Computed values

1. AsNiO7Tc in P-3: r2SCAN+U+rVV10 G 46 GPa, Young's modulus 114 GPa
2. B31Co32Ir in Cm: r2SCAN incompressibility 296 GPa
3. InPd5Te2 in I4/mmm: r2SCAN calculated density 9.38 g/cm3, energy relative to competing phases 135 meV/atom, crystal binding energy relative to isolated atoms 3.76 eV atom⁻¹, electronic density of states at the Fermi level N(EF) 0.55 per eV per atom
4. SSeSn2 in R3m: r2SCAN+rVV10 ΔHf -0.43 eV atom⁻¹
5. Ti6TaSnO in Pmn21, (112) surface: r2SCAN E_surf 2.05 J m-2
6. Fe2VSi in Fm-3m: r2SCAN G 131 GPa, Young's modulus 325 GPa
7. WO3 in P-3m1: r2SCAN ΔHf -2.31 eV atom⁻¹; vs expt.: WO3 (monoclinic, P21/c): formation enthalpy = -842.7 kJ/mol (298 K)
8. CS3Tl2 in C2/c: r2SCAN+rVV10 ΔHf -0.13 eV atom⁻¹; vs expt.: CS3Tl2 (phase not stated): formation enthalpy = -87.9 kJ/mol (298 K)
9. Ni(HCO3)2 in P2_1/c: r2SCAN+U maximum local magnetic moment 1.72 μ_B, magnetization 0.00 T, energy of the lowest non-ferromagnetic order relative to the ferromagnetic state -1 meV per magnetic atom
10. Bi6LaS12Sb in P2_1/m: r2SCAN+rVV10 elongation of the Wulff shape 1.27, flatness of the Wulff construction 1.43, fraction of the Wulff shape covered by the predominant {hkl} family 30 %, Wulff-averaged surface energy 0.43 J m-2, energy of formation for a particle 5 nanometres in size -0.595 eV atom⁻¹, Wadell sphericity of the Wulff polyhedron 0.88
11. BiSe2(01-12) in P-3m1: r2SCAN+rVV10 E_surf 0.22 J m-2
12. AgHf2Te2 in I4/mmm: r2SCAN+D4 calculated band gap Eg 0.00 eV
13. BIr14Zn14 in P3: revTPSS volume 13.5 Å3/atom
14. KMg2Sn2Sr in P4/nmm: a learned potential, on slabs that it relaxed and DFT didn't weighted surface energy ⟨γ⟩ from the Wulff construction (slabs optimised with an ML potential, not with DFT) 0.37 J m-2, area fraction of the dominant facet family in the Wulff shape (MLIP-relaxed slabs, no DFT relaxation) 63 %, flatness of the Wulff construction from slabs optimized with a machine-learned interatomic potential and not with DFT 3.4, equilibrium morphology elongation (slabs optimised with an ML potential, not with DFT) 1, Wulff particle sphericity Ψ (surface slabs relaxed by a machine-learning force field, not DFT) 0.73
15. Ge3O16Ti3Zn4 in P-1: r2SCAN calculated density 5.15 g/cm3, energy relative to competing phases 62 meV/atom, crystal binding energy relative to isolated atoms 5.21 eV atom⁻¹
16. BaMgO2 in P3_121, element: O, temperature: 1200, vacancies: 2: PET-MAD corrected by r2SCAN+U, by classical dynamics Arrhenius barrier E_act for O diffusion at a vacancy fraction of 2% on O sites, by MD with a DFT-corrected force field 1.27 eV
17. CuF20In4Sb in P-1: HSE06+D3 calculated band gap Eg 3.23 eV
18. AuKNa2O2 in Ibam: r2SCAN calculated density 5.30 g/cm3, energy relative to competing phases 55 meV/atom, crystal binding energy relative to isolated atoms 3.17 eV atom⁻¹
19. MnNi2Ag3 in Fd-3m: r2SCAN ΔHf 0.05 eV atom⁻¹
20. Ba2O4Ti in Pnma: r2SCAN energy relative to competing phases 15 meV/atom
21. Ga2GeSr5(112) in I4/mcm: RPBE RPBE ΔE_ads(*C) 2.80 eV
22. Pt2BiSb in P-6m2: r2SCAN+rVV10 magnetization M 0.00 μ_B/atom
23. Sc7ZrNiCuGe6 in P-1, (010) surface: RPBE (remark: on (010), next to Cu and Sc) RPBE energy barrier for N2 dissociation from the molecularly adsorbed state 0.81 eV, RPBE energy of the N2 dissociation transition state relative to the gas-phase molecule and clean surface -0.13 eV
24. Ca2B2O5 in P-1: r2SCAN ΔHf -3.06 eV atom⁻¹; vs expt.: Ca2B2O5 (phase not stated): formation enthalpy = -653.54 kcal/mol (single crystal, 298 K)
25. O2Sc2Se in P-3m1: the study of doping limits (r2SCAN, against HSE06's band edges) p-type Fermi level limit above Ev -0.55 eV, n-type dopability limit below the conduction-band minimum (CBM) -0.29 eV
26. Mo2Ru2TaTi2 in Pnma: r2SCAN ΔHf -0.52 eV atom⁻¹
27. TcB3O8 in P212121: r2SCAN+rVV10 G 5 GPa, Young's modulus 13 GPa
28. NiInSn in F-43m: r2SCAN ΔHf -0.20 eV atom⁻¹
29. Ba4GeO3 in Cmcm: r2SCAN calculated density 5.74 g/cm3, energy relative to competing phases 26 meV/atom, crystal binding energy relative to isolated atoms 4.79 eV atom⁻¹, electronic density of states at the Fermi level N(EF) 0.03 per eV per atom
30. In2N4SnZn in Pmn2_1: the study of doping limits (r2SCAN+rVV10, against HSE06's band edges) p-type Fermi level limit above Ev 1.37 eV, n-type dopability limit below the conduction-band minimum (CBM) -1.02 eV
31. Hf2Ir2Rh5Sb7Ta4 in P1: r2SCAN magnetization M 0.00 μ_B/atom
32. ThFeSn in F-43m: r2SCAN ΔHf -0.19 eV atom⁻¹